A (1 1 0) slab of MnCo (Pm3̄m, cubic) (4.0 Å thick) was studied in DFT-PBEsol, where its mean distance to the nearest neighbour equals 2.343 Å, its distance between the film's outermost nuclei equals 2.067 Å and its shortest distance between two atoms equals 2.343 Å.
The (111) surface of Fe (Fm-3m) (15.7 Å film) was studied in DFT-PBEsol (remark: doubtful), where its mean distance to the nearest neighbour equals 2.371 Å, its distance between the film's outermost nuclei equals 13.63 Å and its shortest distance between two atoms equals 2.341 Å.
A (101̄0) slab of hcp Sr (P6₃/mmc, hexagonal) (14.5 Å thick) was studied in DFT-r2SCAN, where its mean distance to the nearest neighbour equals 4.223 Å, its distance between the film's outermost nuclei equals 12.24 Å and its shortest distance between two atoms equals 4.183 Å.
An isolated sheet of ordered Bi₂S₁.₅Te₁.₅ (C2/m, monoclinic) (2-layer) was studied in PBE+D3(BJ), where its mean distance to the nearest neighbour equals 2.855 Å, its height between the outermost atoms equals 18.01 Å and its mean spacing of the layers equals 10.15 Å.
An isolated sheet of TiSnSe₄ (C2/m, monoclinic) (3-layer) was studied in PBE+D3(BJ), where its mean distance to the nearest neighbour equals 2.593 Å, its height between the outermost atoms equals 15.14 Å and its mean spacing of the layers equals 5.970 Å.
Within DFT-r2SCAN, the (100) surface of Sc4YN5 (C2/m) (14.1 Å film) is found to have a mean distance to the nearest neighbour of 2.150 Å, a distance between the film's outermost nuclei of 12.58 Å and a shortest distance between two atoms of 2.008 Å.
Within DFT-r2SCAN, a (112̄0) slab of ordered In₀.₆Ga₀.₄As (Cm, monoclinic) (4.2 Å thick) is found to have a mean distance to the nearest neighbour of 2.479 Å, a distance between the film's outermost nuclei of 2.819 Å and a shortest distance between two atoms of 2.394 Å.
Within DFT-PBE, the (11-20) surface of delta-WN (P-6m2) (5.7 Å film) is found to have a mean distance to the nearest neighbour of 2.107 Å, a distance between the film's outermost nuclei of 4.134 Å and a shortest distance between two atoms of 2.087 Å.
An isolated sheet of HfZrS₃Se (Cm, monoclinic) (2-layer) was studied in PBE+D3(BJ), where its mean distance to the nearest neighbour equals 2.564 Å, its height between the outermost atoms equals 8.962 Å and its mean spacing of the layers equals 5.870 Å.
Within DFT-PBE, a (101̄0) slab of wurtzite InSb (P6₃mc, hexagonal) (12.1 Å thick) is found to have a mean distance to the nearest neighbour of 2.844 Å, a distance between the film's outermost nuclei of 10.13 Å and a shortest distance between two atoms of 2.792 Å.
Within DFT-PBE, the (010) surface of In3GaSb4 (Cm) (4.6 Å film) is found to have a mean distance to the nearest neighbour of 2.748 Å, a distance between the film's outermost nuclei of 3.246 Å and a shortest distance between two atoms of 2.645 Å.
An isolated sheet of Mo₄SeS₃Te₄ was studied in DFT-PBEsol, where its mean distance to the nearest neighbour equals 2.514 Å, its height between the outermost atoms equals 3.531 Å, its lattice constant a equals 6.659 Å, its mean distance from Se to its 3 nearest neighbours equals 2.538 Å and its mean distance from S to its 3 nearest neighbours equals 2.409 Å.
Within DFT (LDA), a (101̄0) slab of wurtzite InP (P6₃mc, hexagonal) (3.6 Å thick) is found to have a mean distance to the nearest neighbour of 2.457 Å, a distance between the film's outermost nuclei of 1.800 Å and a shortest distance between two atoms of 2.457 Å.
A (1 0 0) slab of HfMoSi (Pnma, orthorhombic) (6.9 Å thick) was studied in DFT-PBEsol, where its mean distance to the nearest neighbour equals 2.544 Å, its distance between the film's outermost nuclei equals 5.729 Å and its shortest distance between two atoms equals 2.408 Å.
A (112̄0) slab of Ge₃C (P3m1, trigonal) (8.9 Å thick) was studied in DFT (LDA), where its mean distance to the nearest neighbour equals 2.123 Å, its distance between the film's outermost nuclei equals 8.739 Å and its shortest distance between two atoms equals 1.857 Å.
A (0001) slab of delta-Al₃Ni₂ (9.7 Å thick) was studied in DFT-PBEsol, where its mean distance to the nearest neighbour equals 2.403 Å, its distance between the film's outermost nuclei equals 8.131 Å and its shortest distance between two atoms equals 2.387 Å.